According to r2SCAN, Cd substituting for Ir in IrAl3 (P63/mmc) (5.56% Cd) (remark: doubtful: the cells may differ in a second way, such as a distortion that only some of them made, so their differences needn't come from the stated change) has a doped-site bond distance d_avg, averaged over the 11 nearest neighbours of 2.792 Å.
According to r2SCAN, a Ga_In center (11-fold site) in In3Pd2 (P-3m1) (1/27 substitution) has a doped-site bond distance d_avg, averaged over the 11 nearest neighbours of 2.967 Å and a relative change in mean atomic volume of -0.612 %.
According to r2SCAN, a Bi_Pt center in In2Pt3 (P6_3/mmc) (1/24 substitution) has a doped-site bond distance d_avg, averaged over the 11 nearest neighbours of 3.153 Å and a relative change in mean atomic volume of 3.623 %.
At the PBEsol level, a Sn_Pt center (11-fold site) in Pt2Si (P31m) (1/18 substitution) (remark: doubtful: the cell's symmetry or starting geometry may have kept it from a lower structure) shows a doped-site bond distance d_avg, averaged over the 11 nearest neighbours of 2.907 Å.
At the r2SCAN level, a Hg_Ga center (11-fold site) in Ga5IrTi (P4/mmm) (1/20 substitution) shows a doped-site bond distance d_avg, averaged over the 11 nearest neighbours of 2.906 Å and a relative change in mean atomic volume of 2.397 %.
According to r2SCAN, Y substituting for Ba in Ba2Ti6O13 (C2/m) (1 in 4) (remark: doubtful: the result may have an error that comes from the set-up or the analysis) has a doped-site bond distance d_avg, averaged over the 11 nearest neighbours of 2.671 Å.